Computed values

r2SCAN-L predicts that MgPdF6 (R-3) has a change in ¹⁹F NMR shielding with volume of 0.48 ppm per % and a largest span Ω of the ¹⁹F magnetic shielding tensor of 111 ppm.
r2SCAN-L gives MgNiF6 (No. 148) a change in ¹⁹F NMR shielding with volume of -0.53 ppm per % and a largest span Ω of the ¹⁹F magnetic shielding tensor of 100 ppm.